First-principles data

According to PBEsol, a neutral Rb interstitial in Rb6AlSb3 [P21/m] (40-atom cell, from the pure elements) (remark: doubtful) has a ΔE$_f$ of 1.30 eV.
According to r2SCAN+rVV10, Co substituting for Pd (12-fold site) in Pd5HgAs [P4/mmm] (1 in 20) has a mean density of states in a window of roughly ±0.4 eV centred on E$_F$ of 0.361 states/eV per atom, an electron spin polarization in an energy window around E$_F$ of -6.61 %, a total spin moment per cell of 2.024 μB and a maximum local spin moment of 2.065 μB.
According to PBEsol, Mn substituting for Ge in Cu2ZnGeTe4 [I-42m] (1 in 4) (remark: doubtful: the moment doesn't fit the electron count, so bands are partly filled on this k-mesh) has a total spin moment per cell of 3.426 μB and a maximum local spin moment of 3.749 μB.
At the PET-OMat-S (machine-learned potential) level, a neutral Si vacancy (VSi) in tetragonal SiTaTe [P4/nmm] (vs. pure elements, 24 atoms/cell) (remark: doubtful: it includes the strain energy of another functional's geometry) shows a ΔE$_f$ of 2.30 eV.
At the r²SCAN level, the (100) facet of tetragonal CaIrSn [P4/nmm] (slab thickness = 6.6 Å) (remark: doubtful) shows a mean density of states in a window of roughly ±0.2 eV centred on E$_F$ of 0.500 states/eV per atom.
At the HSEsol level, neutral antisite S on the Se sublattice (SSe) in a sheet of ordered PtS$_{1.5}$Se$_{0.5}$ (calculated in a cell of 36 atoms) (remark: doubtful) shows an electron affinity χ of 4.30 eV.
According to PBEsol, Ba2In2AsP [Pmn21] has a formation enthalpy of -0.81 eV per atom.
At the HISS level, the (100) surface of Ba2TbNbO6 [I4/m] (5.9 Å film) shows a calculated band gap of 4.93 eV.
At the PBEsol level, Se substituting for As in Cs2GeAs2 [Ibam] (1 in 12) shows an energy of substitution of -0.47 eV.
According to r²SCAN, neutral antisite S on the Ga sublattice (SGa) in tetragonal GaHfS [P4/nmm] (vs. pure elements, 48 atoms/cell) has a ΔE$_f$ of -1.41 eV.
According to HISS, a freestanding sheet of orthorhombic FGaS [Pnnm] (4L) has an electron affinity χ of 4.53 eV.
At the HSE06 level, Na substituting for Ca in Ca2Ta2O7 [Fd-3m] (1 in 8) shows a calculated max. energy gap near E$_F$ of 2.915 eV, a calculated gap between the highest occupied and lowest unoccupied levels of 0.982 eV, a total spin moment per cell of 1 μB and a maximum local spin moment of 0.395 μB.
At the r²SCAN level, a freestanding sheet of monoclinic BrISc [P2$_1$/m] (3L) (remark: doubtful: the cells may differ in a second way, such as a distortion that only some of them made, so their differences needn't come from the stated change) shows a mean density of states in a window of roughly ±0.2 eV centred on E$_F$ of 0.702 states/eV per atom.
According to vdW-DF-cx, the (010) facet of orthorhombic GeN$_2$Zn (slab thickness = 16.0 Å) has an ionization energy of 5.92 eV.
At the r2SCAN+SOC level, Zn substituting for In (site 1 of 2) in HgIn2Se2Te2 [C2] (1 in 10) (remark: doubtful: it includes the strain energy of another functional's geometry) shows an energy of substitution of 0.78 eV.
At the MACE-MPA-0 (machine-learned potential) level, the (100) surface of MnCoGa [I4mm] (4.4 Å film) shows an E$_{surf}$ of 1.93 J m-2.
At the PBEsol level, the (010) facet of monoclinic C$_2$TiZr$_2$ [C2/m] (slab thickness = 9.3 Å) shows an E$_{surf}$ of 1.80 J m-2.
At the M06-SX level, a neutral Al vacancy (VAl) (site 1 of 3) in monoclinic Al$_3$InN$_3$P [Pm] (calculated in a cell of 32 atoms) shows a calculated max. energy gap near E$_F$ of 0.498 eV, a calculated gap between the highest occupied and lowest unoccupied levels of 0.378 eV, a total spin moment per cell of 1.001 μB and a maximum local spin moment of 0.574 μB.
At the r2SCAN+rVV10 level, Cl substituting for Te (site 1 of 3) in NbW3S5Te3 [P3m1] (1 in 12) (remark: doubtful: the cells may differ in a second way, such as a distortion that only some of them made, so their differences needn't come from the stated change) shows a mean density of states in a window of roughly ±0.4 eV centred on E$_F$ of 0.286 states/eV per atom.
According to r²SCAN, tetragonal FLaPRh [P4/nmm] has a formation enthalpy of -2.36 eV per atom.
At the MS1 level, rhombohedral BaO$_9$Ru$_3$Sr$_2$ [R3m] (remark: doubtful: it includes the strain energy of another functional's geometry) shows a formation enthalpy of -1.87 eV per atom.
According to MS1, a Cd-for-Cu substitution (CdCu) in orthorhombic CrCuO$_2$ [Cmcm] (sublattice concentration 1/8) (remark: doubtful: it includes the strain energy of another functional's geometry) has an energy of substitution of 1.30 eV.
According to BEEF-vdW, the (001) surface of LaCoO3 [Pnma] (10.8 Å film) has a magnetization M of 0.38 μ_B/atom.
At the r²SCAN level, the (11-20) facet of trigonal HfP$_2$Sb$_2$Zr$_3$ [P3m1] (slab thickness = 9.5 Å) shows a mean density of states in a window of roughly ±0.2 eV centred on E$_F$ of 0.420 states/eV per atom.
According to HSE06, hexagonal AlHf$_5$ [P-62m] has a calculated band gap of 0.00 eV.
At the r²SCAN level, an As-for-Ge substitution (AsGe) (site 2 of 3) in tetragonal CuGe$_4$Ni$_3$Y$_2$ [P-4m2] (sublattice concentration 1/12) shows an energy of substitution of -0.09 eV.
At the HSE06 level, trigonal AlAs$_2$B$_3$P$_2$ [P3m1] shows a calculated band gap of 0.00 eV.
At the HSE12s level, triclinic Ge$_9$Ru$_6$SiY$_4$ [P1] (middle impurity pair) (remark: doubtful: it includes the strain energy of another functional's geometry) shows a pair interaction energy (negative = attractive) of -0.056 eV.
According to PBEsol, tetragonal FMnO$_3$Sr$_2$ [P4/nmm] (remark: not the ground state) has a polycrystalline transverse sound velocity of 3.067 km/s and a θ$_D$ from the mean sound velocity of 428.4 K.
At the PBEsol level, the (001) facet of orthorhombic AuIn$_2$Yb [Cmcm] (slab thickness = 11.3 Å) shows a mean NN distance of 2.902 Å, a distance between the top and bottom atomic planes of the slab of 10.65 Å and a smallest interatomic separation of 2.786 Å.
At the AM05 level, a Se-for-Te substitution (SeTe) (8-fold site) in tetragonal GeNi$_6$Te$_2$ [I4mm] (sublattice concentration 1/8) shows a mean density of states in a window of roughly ±0.4 eV centred on E$_F$ of 0.683 states/eV per atom.
According to r²SCAN, the (010) facet of monoclinic AsCuFr [C2/m] (slab thickness = 8.3 Å) has a mean NN distance of 2.701 Å, a distance between the top and bottom atomic planes of the slab of 6.661 Å and a smallest interatomic separation of 2.217 Å.